According to DFT (r2SCAN), V2Ru (P4/mmm) has a wavenumber of the lowest-lying optical phonon at the Brillouin zone centre (negative if imaginary) of 98.07 cm-1.
At the DFT (r2SCAN) level, ordered In0.5Al0.5P0.25Sb0.5As0.25 (C2) shows a wavenumber of the lowest-lying optical phonon at the Brillouin zone centre (negative if imaginary) of 63.11 cm-1.
According to PET-OMat-S (machine-learned potential), NbIr2Cu (P4/mmm) has a wavenumber of the lowest-lying optical phonon at the Brillouin zone centre (negative if imaginary) of 93.41 cm-1.
According to Stillinger-Weber (force field), ZnS (zinc sulphide) (P3m1) (+2% (10-10) biaxial strain) has a wavenumber of the lowest-lying optical phonon at the Brillouin zone centre (negative if imaginary) of 23.43 cm-1.
According to r2SCAN+D3(BJ), BaZrF6 (barium hexafluorozirconate) (Cmme) has a wavenumber of the lowest-lying optical phonon at the Brillouin zone centre (negative if imaginary) of -29.53 cm-1, an ε∞ (isotropic average) of 2.463 and a zero-frequency electronic refractive index (directional average) of 1.569.
According to PET-MAD-S 1.6 (machine-learned potential), BaSrZn (P4/mmm) has a wavenumber of the lowest-lying optical phonon at the Brillouin zone centre (negative if imaginary) of 29.09 cm-1.
At the PET-OMat-S (machine-learned potential) level, PtSn3S7Se (R3m) shows a wavenumber of the lowest-lying optical phonon at the Brillouin zone centre (negative if imaginary) of 62.38 cm-1, a κl,avg (300 K) of 6.903 W/mK, a κL perpendicular to c at 300 K of 5.744 W/mK, a lattice thermal conductivity κL along c at 300 K of 9.223 W/mK and a Tr(κL)/3 at 300 K with zero isotopic mass variance of 7.014 W/mK.
At the DFT (LDA) level, Cd2ZnSe2Te (I-4m2) shows a wavenumber of the lowest-lying optical phonon at the Brillouin zone centre (negative if imaginary) of 36.11 cm-1.
At the SevenNet-l3i5 (machine-learned potential) level, ScAlRh2 (Fm-3m) shows a wavenumber of the lowest-lying optical phonon at the Brillouin zone centre (negative if imaginary) of 165.9 cm-1.
According to PET-OMAD-S (machine-learned potential), MgCdSe2 (Pmn21) has a wavenumber of the lowest-lying optical phonon at the Brillouin zone centre (negative if imaginary) of 36.38 cm-1.
At the MACE-MPA-0 (machine-learned potential) level, InCuAsO4 (I-4) (on the lattice of AgCuAsO4) shows a wavenumber of the lowest-lying optical phonon at the Brillouin zone centre (negative if imaginary) of -68.84 cm-1.
At the PET-MAD-S 1.6 (machine-learned potential) level, NaAgYInI6 (R3) (+2% (0001) biaxial strain) shows a wavenumber of the lowest-lying optical phonon at the Brillouin zone centre (negative if imaginary) of 30.27 cm-1.
At the DFT (PBEsol) level, ordered Rb0.5Li0.5TaO3 (Pmm2) shows a wavenumber of the lowest-lying optical phonon at the Brillouin zone centre (negative if imaginary) of 76.29 cm-1, an ε∞ (isotropic average) of 5.061, a κl,avg (300 K) of 9.059 W/mK, a Tr(κL)/3 at 300 K with zero isotopic mass variance of 9.095 W/mK and a zero-frequency electronic refractive index (directional average) of 2.250.
According to PET-OMAD-S (machine-learned potential), Au4AgIn (C2/m) (-1.6% axial strain in the [001] direction) has a wavenumber of the lowest-lying optical phonon at the Brillouin zone centre (negative if imaginary) of 57.60 cm-1.
According to DFT (PBEsol), Na2Pd3O4 (Immm) (+2% uniaxial strain along [001], other dimensions held) has a wavenumber of the lowest-lying optical phonon at the Brillouin zone centre (negative if imaginary) of 73.09 cm-1.
At the DFT (PBEsol) level, Zn2Cd2SeTe3 (C2) shows a wavenumber of the lowest-lying optical phonon at the Brillouin zone centre (negative if imaginary) of 42.22 cm-1.